First-principles data

crystal, case, theory, remark, result
gas-phase reaction Pt(CO)4 → Pt(CO)3 + CO, -, a collision-limit estimate on ωB97M(2)//PBE0-D3(BJ), not checked against measurements, log₁₀ of the upper-bound high-pressure-limit rate coefficient in s⁻¹ at 200 °C 11.5; log₁₀ of the upper-bound high-pressure-limit rate coefficient in s⁻¹ at 300 °C 12.6
gas-phase reaction SiF2 → SiF + F, -, a collision-limit estimate on r²SCAN-D4//PBE0-D3(BJ), not checked against measurements, log₁₀ of the upper-bound high-pressure-limit rate coefficient in s⁻¹ at 200 °C -53.2; log₁₀ of the upper-bound high-pressure-limit rate coefficient in s⁻¹ at 300 °C -41.0; log₁₀ of the upper-bound high-pressure-limit rate coefficient in s⁻¹ at 400 °C -32.5
gas-phase reaction [Ga(OEt)3]2 → 2 Ga(OEt)3, -, a collision-limit estimate on ωB97M(2)//PBE0-D3(BJ), not checked against measurements, log₁₀ of the upper-bound high-pressure-limit rate coefficient in s⁻¹ at 200 °C -3.1; log₁₀ of the upper-bound high-pressure-limit rate coefficient in s⁻¹ at 300 °C 0.8; log₁₀ of the upper-bound high-pressure-limit rate coefficient in s⁻¹ at 400 °C 3.6
the gas-phase reaction Zr(tBu)(NMe2)3 → Zr(NMe2)3 + tBu, -, a collision-limit estimate on r²SCAN-D4//PBE0-D3(BJ), not checked against measurements, log₁₀ of the upper-bound high-pressure-limit rate coefficient in s⁻¹ at 200 °C -4.7; log₁₀ of the upper-bound high-pressure-limit rate coefficient in s⁻¹ at 300 °C -0.4; log₁₀ of the upper-bound high-pressure-limit rate coefficient in s⁻¹ at 400 °C 2.7
the gas-phase reaction [Zr(vinyl)4]2 → 2 Zr(vinyl)4, -, a collision-limit estimate on PBE0-D3(BJ), not checked against measurements; at the collision or kT/h limit, log₁₀ of the upper-bound high-pressure-limit rate coefficient in s⁻¹ at 200 °C 13.0
gas-phase reaction WF6 → WF5 + F, -, a collision-limit estimate on ωB97M(2)//PBE0-D3(BJ), not checked against measurements, log₁₀ of the upper-bound high-pressure-limit rate coefficient in s⁻¹ at 200 °C -34.9; log₁₀ of the upper-bound high-pressure-limit rate coefficient in s⁻¹ at 300 °C -25.5; log₁₀ of the upper-bound high-pressure-limit rate coefficient in s⁻¹ at 400 °C -18.9
gas-phase reaction GeMe3(CF3) → GeMe3 + CF3, -, a collision-limit estimate on ωB97M(2)//PBE0-D3(BJ), not checked against measurements, log₁₀ of the upper-bound high-pressure-limit rate coefficient in s⁻¹ at 200 °C -19.3; log₁₀ of the upper-bound high-pressure-limit rate coefficient in s⁻¹ at 300 °C -12.6; log₁₀ of the upper-bound high-pressure-limit rate coefficient in s⁻¹ at 400 °C -7.8
the gas-phase reaction Ir(C5Me5)(cod) → Ir(cod) + C5Me5, "cod: 1,5-cyclooctadiene", a collision-limit estimate on ωB97M(2)//PBE0-D3(BJ), not checked against measurements; far from the other functionals, log₁₀ of the upper-bound high-pressure-limit rate coefficient in s⁻¹ at 200 °C -36.0; log₁₀ of the upper-bound high-pressure-limit rate coefficient in s⁻¹ at 300 °C -25.9; log₁₀ of the upper-bound high-pressure-limit rate coefficient in s⁻¹ at 400 °C -18.9
the gas-phase reaction HfPh(OMe)3 → Hf(OMe)3 + Ph, -, a collision-limit estimate on PBE0-D3(BJ), not checked against measurements, log₁₀ of the upper-bound high-pressure-limit rate coefficient in s⁻¹ at 200 °C -18.4; log₁₀ of the upper-bound high-pressure-limit rate coefficient in s⁻¹ at 300 °C -11.6; log₁₀ of the upper-bound high-pressure-limit rate coefficient in s⁻¹ at 400 °C -6.8
gas-phase reaction [TaH5]2 → 2 TaH5, -, a collision-limit estimate on CCSD(T)//PBE0-D3(BJ), not checked against measurements, log₁₀ of the upper-bound high-pressure-limit rate coefficient in s⁻¹ at 200 °C -15.6; log₁₀ of the upper-bound high-pressure-limit rate coefficient in s⁻¹ at 300 °C -9.7; log₁₀ of the upper-bound high-pressure-limit rate coefficient in s⁻¹ at 400 °C -5.5
gas-phase reaction Hf(tBu)(OMe)3 → Hf(OMe)3 + tBu, -, a collision-limit estimate on CCSD(T)//PBE0-D3(BJ), not checked against measurements, log₁₀ of the upper-bound high-pressure-limit rate coefficient in s⁻¹ at 200 °C -8.8; log₁₀ of the upper-bound high-pressure-limit rate coefficient in s⁻¹ at 300 °C -3.5; log₁₀ of the upper-bound high-pressure-limit rate coefficient in s⁻¹ at 400 °C 0.2
the gas-phase reaction SiF2Cl2 → SiF2Cl + Cl, -, a collision-limit estimate on CCSD(T)//PBE0-D3(BJ), not checked against measurements, log₁₀ of the upper-bound high-pressure-limit rate coefficient in s⁻¹ at 200 °C -35.2; log₁₀ of the upper-bound high-pressure-limit rate coefficient in s⁻¹ at 300 °C -26.0; log₁₀ of the upper-bound high-pressure-limit rate coefficient in s⁻¹ at 400 °C -19.6
gas-phase reaction ZnMe(OtBu) → Zn(OtBu) + Me, -, a collision-limit estimate on r²SCAN-D4//PBE0-D3(BJ), not checked against measurements, log₁₀ of the upper-bound high-pressure-limit rate coefficient in s⁻¹ at 200 °C -14.8; log₁₀ of the upper-bound high-pressure-limit rate coefficient in s⁻¹ at 300 °C -9.1; log₁₀ of the upper-bound high-pressure-limit rate coefficient in s⁻¹ at 400 °C -5.1
the gas-phase reaction [InH2(OMe)]2 → 2 InH2(OMe), -, a collision-limit estimate on ωB97M(2)//PBE0-D3(BJ), not checked against measurements, log₁₀ of the upper-bound high-pressure-limit rate coefficient in s⁻¹ at 200 °C -4.1; log₁₀ of the upper-bound high-pressure-limit rate coefficient in s⁻¹ at 300 °C 0.0; log₁₀ of the upper-bound high-pressure-limit rate coefficient in s⁻¹ at 400 °C 2.8
gas-phase reaction [WOF4]2 → 2 WOF4, -, a collision-limit estimate on ωB97M-V//PBE0-D3(BJ), not checked against measurements; at the collision or kT/h limit, log₁₀ of the upper-bound high-pressure-limit rate coefficient in s⁻¹ at 400 °C 13.1
gas-phase reaction Zr(SiH3)4 → Zr(SiH3)3 + SiH3, -, a collision-limit estimate on r²SCAN-D4//PBE0-D3(BJ), not checked against measurements, log₁₀ of the upper-bound high-pressure-limit rate coefficient in s⁻¹ at 200 °C -5.9; log₁₀ of the upper-bound high-pressure-limit rate coefficient in s⁻¹ at 300 °C -1.8; log₁₀ of the upper-bound high-pressure-limit rate coefficient in s⁻¹ at 400 °C 1.1
gas-phase reaction GaCp3 → GaCp2 + Cp, -, a collision-limit estimate on r²SCAN-D4//PBE0-D3(BJ), "not checked against measurements; a species has a lower, rearranged form", log₁₀ of the upper-bound high-pressure-limit rate coefficient in s⁻¹ at 200 °C -4.8; log₁₀ of the upper-bound high-pressure-limit rate coefficient in s⁻¹ at 300 °C -0.2; log₁₀ of the upper-bound high-pressure-limit rate coefficient in s⁻¹ at 400 °C 2.9
gas-phase reaction Ge(OH)2 → Ge(OH) + OH, -, a collision-limit estimate on r²SCAN-D4//PBE0-D3(BJ), not checked against measurements, log₁₀ of the upper-bound high-pressure-limit rate coefficient in s⁻¹ at 200 °C -30.5; log₁₀ of the upper-bound high-pressure-limit rate coefficient in s⁻¹ at 300 °C -22.1; log₁₀ of the upper-bound high-pressure-limit rate coefficient in s⁻¹ at 400 °C -16.2
gas-phase reaction In(dmap)3 → In(dmap)2 + dmap, dmap: 1-dimethylamino-2-propoxo, a collision-limit estimate on r²SCAN-D4//PBE0-D3(BJ), not checked against measurements, log₁₀ of the upper-bound high-pressure-limit rate coefficient in s⁻¹ at 200 °C -11.6; log₁₀ of the upper-bound high-pressure-limit rate coefficient in s⁻¹ at 300 °C -5.7; log₁₀ of the upper-bound high-pressure-limit rate coefficient in s⁻¹ at 400 °C -1.6
gas-phase reaction WO(OEt)4 → WO(OEt)3 + OEt, -, a collision-limit estimate on PBE0-D3(BJ), not checked against measurements, log₁₀ of the upper-bound high-pressure-limit rate coefficient in s⁻¹ at 200 °C -17.6; log₁₀ of the upper-bound high-pressure-limit rate coefficient in s⁻¹ at 300 °C -10.8; log₁₀ of the upper-bound high-pressure-limit rate coefficient in s⁻¹ at 400 °C -6.1
the gas-phase reaction GaCl2(OH) → GaCl2 + OH, -, a collision-limit estimate on r²SCAN-D4//PBE0-D3(BJ), not checked against measurements, log₁₀ of the upper-bound high-pressure-limit rate coefficient in s⁻¹ at 200 °C -26.3; log₁₀ of the upper-bound high-pressure-limit rate coefficient in s⁻¹ at 300 °C -18.6; log₁₀ of the upper-bound high-pressure-limit rate coefficient in s⁻¹ at 400 °C -13.2
gas-phase reaction ZnMe(OH) → Zn(OH) + Me, -, a collision-limit estimate on ωB97M(2)//PBE0-D3(BJ), not checked against measurements, log₁₀ of the upper-bound high-pressure-limit rate coefficient in s⁻¹ at 200 °C -18.2; log₁₀ of the upper-bound high-pressure-limit rate coefficient in s⁻¹ at 300 °C -12.0; log₁₀ of the upper-bound high-pressure-limit rate coefficient in s⁻¹ at 400 °C -7.6
gas-phase reaction ZrI → Zr + I, -, a collision-limit estimate on r²SCAN-D4//PBE0-D3(BJ), not checked against measurements; spin-orbit coupling is treated only roughly; a ground state's spin is unsure, log₁₀ of the upper-bound high-pressure-limit rate coefficient in s⁻¹ at 200 °C -24.6; log₁₀ of the upper-bound high-pressure-limit rate coefficient in s⁻¹ at 300 °C -17.8; log₁₀ of the upper-bound high-pressure-limit rate coefficient in s⁻¹ at 400 °C -13.0
gas-phase reaction InF3(NH3) → InF3 + NH3, -, a collision-limit estimate on PBE0-D3(BJ), not checked against measurements, log₁₀ of the upper-bound high-pressure-limit rate coefficient in s⁻¹ at 200 °C 1.8; log₁₀ of the upper-bound high-pressure-limit rate coefficient in s⁻¹ at 300 °C 4.4; log₁₀ of the upper-bound high-pressure-limit rate coefficient in s⁻¹ at 400 °C 6.3
gas-phase reaction PbCl → Pb + Cl, -, a collision-limit estimate on r²SCAN-D4//PBE0-D3(BJ), not checked against measurements; spin-orbit coupling is treated only roughly, log₁₀ of the upper-bound high-pressure-limit rate coefficient in s⁻¹ at 200 °C -20.9; log₁₀ of the upper-bound high-pressure-limit rate coefficient in s⁻¹ at 300 °C -14.8; log₁₀ of the upper-bound high-pressure-limit rate coefficient in s⁻¹ at 400 °C -10.5
the gas-phase reaction SnMe3I → SnMe3 + I, -, a collision-limit estimate on r²SCAN-D4//PBE0-D3(BJ), not checked against measurements, log₁₀ of the upper-bound high-pressure-limit rate coefficient in s⁻¹ at 200 °C -15.2; log₁₀ of the upper-bound high-pressure-limit rate coefficient in s⁻¹ at 300 °C -9.6; log₁₀ of the upper-bound high-pressure-limit rate coefficient in s⁻¹ at 400 °C -5.8
gas-phase reaction ReBr5 → ReBr4 + Br, -, a collision-limit estimate on CCSD(T)//PBE0-D3(BJ), not checked against measurements; a ground state's spin is unsure, log₁₀ of the upper-bound high-pressure-limit rate coefficient in s⁻¹ at 200 °C -4.2; log₁₀ of the upper-bound high-pressure-limit rate coefficient in s⁻¹ at 300 °C -0.5; log₁₀ of the upper-bound high-pressure-limit rate coefficient in s⁻¹ at 400 °C 2.1
gas-phase reaction [MgH2]2 → 2 MgH2, -, a collision-limit estimate on r²SCAN-D4//PBE0-D3(BJ), not checked against measurements, log₁₀ of the upper-bound high-pressure-limit rate coefficient in s⁻¹ at 200 °C 0.7; log₁₀ of the upper-bound high-pressure-limit rate coefficient in s⁻¹ at 300 °C 3.3; log₁₀ of the upper-bound high-pressure-limit rate coefficient in s⁻¹ at 400 °C 5.1
gas-phase reaction ZnMe(NEt2) → ZnMe + NEt2, -, a collision-limit estimate on r²SCAN-D4//PBE0-D3(BJ), not checked against measurements, log₁₀ of the upper-bound high-pressure-limit rate coefficient in s⁻¹ at 200 °C -12.2; log₁₀ of the upper-bound high-pressure-limit rate coefficient in s⁻¹ at 300 °C -6.8; log₁₀ of the upper-bound high-pressure-limit rate coefficient in s⁻¹ at 400 °C -3.1
gas-phase reaction YCp3(PMe3) → YCp3 + PMe3, -, a collision-limit estimate on ωB97M(2)//PBE0-D3(BJ), not checked against measurements, log₁₀ of the upper-bound high-pressure-limit rate coefficient in s⁻¹ at 200 °C 8.8; log₁₀ of the upper-bound high-pressure-limit rate coefficient in s⁻¹ at 300 °C 10.5; log₁₀ of the upper-bound high-pressure-limit rate coefficient in s⁻¹ at 400 °C 11.7
gas-phase reaction TiHCl3 → TiHCl2 + Cl, -, a collision-limit estimate on ωB97M(2)//PBE0-D3(BJ), not checked against measurements, log₁₀ of the upper-bound high-pressure-limit rate coefficient in s⁻¹ at 200 °C -27.8; log₁₀ of the upper-bound high-pressure-limit rate coefficient in s⁻¹ at 300 °C -19.9; log₁₀ of the upper-bound high-pressure-limit rate coefficient in s⁻¹ at 400 °C -14.4
gas-phase reaction ZnMe(OtBu) → ZnMe + OtBu, -, a collision-limit estimate on ωB97M-V//PBE0-D3(BJ), "not checked against measurements; unsure, as CCSD(T) disagrees", log₁₀ of the upper-bound high-pressure-limit rate coefficient in s⁻¹ at 200 °C -22.8; log₁₀ of the upper-bound high-pressure-limit rate coefficient in s⁻¹ at 300 °C -15.7; log₁₀ of the upper-bound high-pressure-limit rate coefficient in s⁻¹ at 400 °C -10.6